Computed values

[harmonic transition-state theory on r2SCAN+rVV10//rev-vdW-DF2] surface reaction CHNH2* → CNH2* + H* on the Al-terminated γ-TiAl(110) surface (remark: the same calculation in rev-vdW-DF2 missed its lab check on barriers; the slab's lower magnetic state isn't used): log10(k_f/s⁻¹) at 200 °C = 11.0, log10(k_f/s⁻¹) at 300 °C = 11.4, log10(k_f/s⁻¹) at 400 °C = 11.8, log10 of the reverse rate constant in s⁻¹ at 300 °C, per site at unit coverages = 4.4
[harmonic transition-state theory on rev-vdW-DF2] CH2OH* dissociation to CH2* + OH* on TaSi2(10-12)-Si (remark: this method missed its lab check on barriers): log10(k_f/s⁻¹) at 200 °C = 5.7, log10(k_f/s⁻¹) at 300 °C = 7.0, log10(k_f/s⁻¹) at 400 °C = 8.0
[harmonic transition-state theory on r2SCAN+rVV10//rev-vdW-DF2] CNH2* dissociation into NH2* and C* on the Si-terminated IrSi(011) surface (lattice parameters b < a < c) (remark: the same calculation in rev-vdW-DF2 missed its lab check on barriers): log10(k_f/s⁻¹) at 200 °C = -1.1, log10(k_f/s⁻¹) at 300 °C = 1.3, log10(k_f/s⁻¹) at 400 °C = 3.0, log10 of the reverse rate constant in s⁻¹ at 300 °C, per site at unit coverages = 2.5
[harmonic transition-state theory on r2SCAN+rVV10//rev-vdW-DF2] BH3* + Br* → BH2* + HBr* on Mo(111) (remark: the same calculation in rev-vdW-DF2 missed its lab check on barriers; only an estimate, as no saddle converged): log10(k_f/s⁻¹) at 200 °C, per site at unit coverages = -12.4, log10(k_f/s⁻¹) at 300 °C, per site at unit coverages = -7.9, log10(k_f/s⁻¹) at 400 °C, per site at unit coverages = -4.7, log10 of the reverse rate constant in s⁻¹ at 300 °C, per site at unit coverages = 12.7
[harmonic transition-state theory on rev-vdW-DF2] *SiHN(C(CH3)(NCH3))(CH3) → *SiN(C(CH3)(NCH3))(CH3) + *H over Ni(111) (remark: this method missed its lab check on barriers): log10(k_f/s⁻¹) at 200 °C = 9.3, log10(k_f/s⁻¹) at 300 °C = 9.9, log10(k_f/s⁻¹) at 400 °C = 10.3, log10 of the reverse rate constant in s⁻¹ at 300 °C, per site at unit coverages = 6.4
[harmonic transition-state theory on RPBE//rev-vdW-DF2] H loss from cyclo[CH(O)CH2CHCHCHCHCH2CH]* to the surface, giving cyclo[C(O)CH2CHCHCHCHCH2CH]* + H*, on Cu(111): log10(k_f/s⁻¹) at 200 °C = 7.8, log10(k_f/s⁻¹) at 300 °C = 8.9, log10(k_f/s⁻¹) at 400 °C = 9.7, log10 of the reverse rate constant in s⁻¹ at 300 °C, per site at unit coverages = 4.5
[harmonic transition-state theory on RPBE//rev-vdW-DF2] dissociation of adsorbed HCO into adsorbed CO and H on Ru(0001) (remark: no saddle, as the path falls straight to the products): log10(k_f/s⁻¹) at 200 °C = 13.0, log10(k_f/s⁻¹) at 300 °C = 13.1, log10(k_f/s⁻¹) at 400 °C = 13.1, log10 of the reverse rate constant in s⁻¹ at 300 °C, per site at unit coverages = 0.1
[harmonic transition-state theory on RPBE//rev-vdW-DF2] the reaction SiCH3* → CH3* + Si* on Si-terminated tetragonal WSi2(112): log10(k_f/s⁻¹) at 200 °C = 1.3, log10(k_f/s⁻¹) at 300 °C = 3.4, log10(k_f/s⁻¹) at 400 °C = 4.8, log10 of the reverse rate constant in s⁻¹ at 300 °C, per site at unit coverages = -0.9
[harmonic transition-state theory on optB88-vdW//rev-vdW-DF2] the reaction SiOC(CH3)(CHC(CH3)(O))* → acac* + Si* on Si-terminated PtSi(011) (axes b < a < c), acac: acetylacetonate (remark: the same calculation in rev-vdW-DF2 missed its lab check on barriers; the barrier may be too low, as DFT didn't follow the whole path; a much lower path may exist): log10(k_f/s⁻¹) at 200 °C = -0.6, log10(k_f/s⁻¹) at 300 °C = 2.0, log10(k_f/s⁻¹) at 400 °C = 3.8, log10 of the reverse rate constant in s⁻¹ at 300 °C, per site at unit coverages = 3.9
[harmonic transition-state theory on rev-vdW-DF2] *CH3CH2CHC → *CH3CHCHC + *H on C54-TiSi2(111) (Si-terminated) (remark: this method missed its lab check on barriers): log10(k_f/s⁻¹) at 200 °C = 2.4, log10(k_f/s⁻¹) at 300 °C = 4.1, log10(k_f/s⁻¹) at 400 °C = 5.4, log10 of the reverse rate constant in s⁻¹ at 300 °C, per site at unit coverages = 5.8
[harmonic transition-state theory on optB88-vdW//rev-vdW-DF2] Al(C5H5)(N(CH3)2)2* decomposition to Al(N(CH3)2)2* and C5H5* on the Al/Co-terminated CoAl(110) slab (remark: the same calculation in rev-vdW-DF2 missed its lab check on barriers; the program warned about an electronic state): log10(k_f/s⁻¹) at 200 °C = 8.8, log10(k_f/s⁻¹) at 300 °C = 9.7, log10(k_f/s⁻¹) at 400 °C = 10.3
[harmonic transition-state theory on RPBE//rev-vdW-DF2] HCO_ads → CH_ads + O_ads on silicon-terminated NiSi2(111): log10(k_f/s⁻¹) at 200 °C = 0.4, log10(k_f/s⁻¹) at 300 °C = 2.7, log10(k_f/s⁻¹) at 400 °C = 4.3, log10 of the reverse rate constant in s⁻¹ at 300 °C, per site at unit coverages = 1.3
[harmonic transition-state theory on optB88-vdW//rev-vdW-DF2] bond-breaking step that turns adsorbed CH3N(CH3)CH2CH2NCH3 into adsorbed CH3N(CH3)CH2CHNCH3 plus hydrogen adatom on Ni/Si-terminated NiSi(111) (remark: the same calculation in rev-vdW-DF2 missed its lab check on barriers): log10(k_f/s⁻¹) at 200 °C = 0.6, log10(k_f/s⁻¹) at 300 °C = 2.8, log10(k_f/s⁻¹) at 400 °C = 4.3, log10 of the reverse rate constant in s⁻¹ at 300 °C, per site at unit coverages = -1.5
[harmonic transition-state theory on RPBE//rev-vdW-DF2] the reaction WO(Cp)* → W(Cp)* + O* on W(110) (remark: the barrier may be too low, as DFT didn't follow the whole path): log10(k_f/s⁻¹) at 200 °C = 4.6, log10(k_f/s⁻¹) at 300 °C = 6.1, log10(k_f/s⁻¹) at 400 °C = 7.2, log10 of the reverse rate constant in s⁻¹ at 300 °C, per site at unit coverages = 3.5
[harmonic transition-state theory on r2SCAN+rVV10//rev-vdW-DF2] reaction Ru(Me-amd)* + H* → Ru* + HMe-amd* on Ru/Si-terminated CsCl-type RuSi(110), HMe-amd: N,N'-dimethylacetamidine, Me-amd: N,N'-dimethylacetamidinate (remark: the same calculation in rev-vdW-DF2 missed its lab check on barriers; only an estimate, as no saddle converged): log10(k_f/s⁻¹) at 200 °C, per site at unit coverages = -1.9, log10(k_f/s⁻¹) at 300 °C, per site at unit coverages = 0.4, log10(k_f/s⁻¹) at 400 °C, per site at unit coverages = 2.0, log10 of the reverse rate constant in s⁻¹ at 300 °C, per site at unit coverages = 6.2
[harmonic transition-state theory on rev-vdW-DF2] the reaction COOH* → CO2* + H* on Co/Si-terminated CoSi(100) (remark: this method missed its lab check on barriers): log10(k_f/s⁻¹) at 200 °C = 2.3, log10(k_f/s⁻¹) at 300 °C = 4.2, log10(k_f/s⁻¹) at 400 °C = 5.6, log10 of the reverse rate constant in s⁻¹ at 300 °C, per site at unit coverages = 4.5